Computed values

PBEsol ΔSCF on r²SCAN+rVV10 geometries run on bare Cu(111), N atom (in C6H16NSi; bonded to 2 C and Si) of reacted SiH3(NiPr2) (split into C6H16NSi (on Cu) and H (on Cu)), coverage 1.14 per nm² (remark: its lab check passed, but had no case like this; other products may be lower) finished: core-level N 1s binding energy (from the Fermi level, calibrated to one measured line) = 398.00 eV
HSE06 ΔSCF on r²SCAN+rVV10 geometries run on low-cristobalite SiO2 (101) facet terminated by single silanols at 4.9/nm², N atom (in a molecule with no bond to the surface; bonded to H and 2 C; accepting an H bond from O) of intact adsorbed HNMe2, coverage 0.61 × 10¹⁴ cm⁻² (remark: its lab check passed, but had no case like this) finished: core-level N 1s binding energy (from the vacuum level of the adsorbate-free surface, calibrated to one measured line) = 405.25 eV
HSE06 ΔSCF on r²SCAN+rVV10 geometries run on β-Si3N4(0001) surface with 6.0 NH2 and 6.0 NH groups per nm², N atom (in C4H11NSi; bonded to 2 C and Si) of the adsorbed product of the step N-SiH2(NEt2)* + H → N-SiH2(NEtCHMe)* + H2 (earlier: SiH2(NEt2)2 binds at N-H and loses NEt2 as HNEt2), coverage 0.67 × 10¹⁴ cm⁻² (remark: its lab check passed, but had no case like this; the product may have lower forms) finished: core-level N 1s binding energy (from the vacuum level of the adsorbate-free surface, calibrated to one measured line) = 402.96 eV, core-level N 1s binding-energy shift (relative to the substrate's own line) = 2.52 eV
r²SCAN ΔSCF on r²SCAN+rVV10 geometries run on Ru(0001) surface with a 1/4 ML p(2×2) oxygen adlayer in hcp hollow sites, N atom (bonded to H and 2 C) of intact adsorbed imidazole, coverage 0.99 × 10¹⁴ cm⁻² (remark: its lab check passed, but had no case like this; the hole is probably overscreened in this small cell) finished: core-level N 1s binding energy (from the Fermi level, calibrated to one measured line) = 401.27 eV
r²SCAN ΔSCF on r²SCAN+rVV10 geometries run on clean AlN(10-10) surface, N atom (in C6H18HfN3; bonded to 2 C and Hf) of the adsorbed product of the step Hf(NMe2)4 → Hf(NMe2)3* + NMe2*, coverage 1.08 × 10¹⁴ cm⁻² (remark: its lab check passed, but had no case like this; the product may have lower forms) finished: core-level N 1s binding energy (from the vacuum level of the adsorbate-free surface, calibrated to one measured line) = 402.97 eV, core-level N 1s binding-energy shift (relative to the substrate's own line) = 1.86 eV, initial-state part of the N 1s shift (relative to the substrate's own line) = 1.45 eV, final-state (screening) part of the N 1s shift (relative to the substrate's own line) = 0.41 eV
r²SCAN ΔSCF on HSE06 geometries run on amorphous InGaZnO4 with an amorphous Al2O3 overlayer, added N atom (bonded to 1 Al at 1.78 Å, 1 Ga at 1.89 Å and 1 In at 2.12 Å; 0.1 Å into the amorphous InGaZnO4 from the interface) at an O vacancy with added N (charge -1; 0.1 Å into the amorphous InGaZnO4 from the interface) in a stack (remark: atoms' shifts narrowly missed their lab check; one small model of the interface; includes a wider rearrangement of the stack) finished: core-level N 1s binding energy (from the valence band maximum of amorphous InGaZnO4, calibrated to one measured line) = 393.76 eV
r²SCAN ΔSCF on r²SCAN+rVV10 geometries run on bare Mo(110), N atom (in C4H12NSi; bonded to 2 C and Si, and to Mo of the surface) of reacted SiMe3(NMe2) (split into C4H12NSi (on Mo) and CH3 (on Mo)), coverage 0.89 per nm² (remark: its lab check passed, but had no case like this; other products may be lower) finished: core-level N 1s binding energy (from the Fermi level, calibrated to one measured line) = 399.14 eV
r²SCAN ΔSCF on r²SCAN+rVV10 geometries run on monoclinic HfO2(-111) hydroxylated to 2.3 bridged and 2.3 terminal OH groups/nm², N atom (bonded to 2 C and Si; accepting an H bond from O) of intact adsorbed SiH3(NiPr2), coverage 0.76 × 10¹⁴ cm⁻² (remark: its lab check passed, but had no case like this) finished: core-level N 1s binding energy (from the vacuum level of the adsorbate-free surface, calibrated to one measured line) = 402.96 eV
RPBE ΔSCF on r²SCAN+rVV10 geometries run on bare C54-phase TiSi2(001), N atom (in C2H6N; bonded to 2 C, and to Si of the surface) of reacted Sn(NMe2)4 (split into C2H6NSn (on Si and Ti), 2 × C2H6N (on Ti) and C2H6N (on Si)), coverage 0.64 × 10¹⁴ cm⁻² (remark: its lab check passed, but had no case like this; the thin slab distorts; the surface is metastable, as it has a lower form; other products may be lower) finished: core-level N 1s binding energy (from the Fermi level, calibrated to one measured line) = 398.51 eV
HSE06 ΔSCF on r²SCAN+rVV10 geometries run on am-InGaZnO4 with a surface OH concentration of 6.9 per nm², N atom (bonded to 2 C and Ta; one of 2 alike) of intact adsorbed Ta(NMe2)5, coverage 0.86 × 10¹⁴ cm⁻² (remark: its lab check passed, but had no case like this; one small patch, and a learned potential made the glass; the surface is metastable, as it has a lower form; at best metastable, as a reacted form is lower) finished: core-level N 1s binding energy (from the vacuum level of the adsorbate-free surface, calibrated to one measured line) = 402.19 eV
RPBE ΔSCF on r²SCAN+rVV10 geometries run on clean NiAl(110) surface, N atom (bonded to 2 H and N, and to Al of the surface) of intact adsorbed N2H4, coverage 1.08 × 10¹⁴ cm⁻² (remark: its lab check passed, but had no case like this) finished: core-level N 1s binding energy (from the Fermi level, calibrated to one measured line) = 400.84 eV
PBEsol ΔSCF on r²SCAN+rVV10 geometries run on bare (100)-oriented germanium surface with asymmetric dimers in a primitive (2×2) pattern, N atom (in F2N; bonded to 2 F, and to Ge of the surface) of reacted NF3 (split into F2N (on Ge) and F (on Ge)), coverage 0.78 × 10¹⁴ cm⁻² (remark: other products may be lower; less sure, as electrons probably drifted into a level that the hole pulls down) finished: core-level N 1s binding energy (from the vacuum level of the adsorbate-free surface, calibrated to one measured line) = 406.17 eV
RPBE ΔSCF on r²SCAN+rVV10 geometries run on clean c-TaN(100) with a distorted structure (remark: its lab check passed, but had no case like this; the thin slab distorts; the surface is metastable, as it has a lower form) finished: core-level N 1s binding energy (interior line, in the bulk, from the Fermi level, calibrated to one measured line) = 398.45 eV
RPBE ΔSCF on r²SCAN+rVV10 geometries run on bare Pnma-NiSi(010) (shortest cell edge along b), N atom (bonded to 3 H, and to Si of the surface) of intact adsorbed NH3, coverage 0.89 × 10¹⁴ cm⁻² (remark: its lab check passed, but had no case like this; the thin slab distorts; the surface is metastable, as it has a lower form) finished: core-level N 1s binding energy (from the Fermi level, calibrated to one measured line) = 401.13 eV
r²SCAN ΔSCF on r²SCAN+rVV10 geometries run on (2×1)-reconstructed Si(100) surface with one Si–OH and one Si–H per dimer, all Si–OH on the same side of the row, N atom (in C5H9N2, which has no bond to the surface; bonded to 3 C; one of 2 alike) of reacted 1,3-dimethylimidazol-2-ylidene (turned into C5H9N2 (with H from the slab, with no bond to the surface)), coverage 0.85 × 10¹⁴ cm⁻² (remark: other products may be lower; less sure, as electrons probably drifted into a level that the hole pulls down) finished: core-level N 1s binding energy (from the vacuum level of the adsorbate-free surface, calibrated to one measured line) = 406.82 eV
PBEsol ΔSCF on r²SCAN+rVV10 geometries run on clean TiN(100) surface, surface N atom (bonded to 5 Ti, and to B of the adsorbate; 0.1 Å above the adsorbate-free surface's top heavy atom) beside intact adsorbed BF3, coverage 0.86 × 10¹⁴ cm⁻² (remark: its lab check passed, but had no case like this) finished: core-level N 1s binding energy (from the Fermi level, calibrated to one measured line) = 397.44 eV, core-level N 1s binding-energy shift (relative to the substrate's own line) = 0.01 eV